Simulation summary

Compound & Symmetry & Functional & K$_0$ [GPa] \\
\hline
Li$_8$Mg$_4$Hg$_3$ZnP$_8$ & P$\bar{4}$ & DFT-r2SCAN & 59 \\
copper iron selenide & P$\bar{4}$m2 & DFT-r2SCAN & 71 \\
RbTcN$_2$ & Cmce & DFT-r2SCAN & 44 \\
AgFePtO4 & P2/m & r²SCAN+U & 85 \\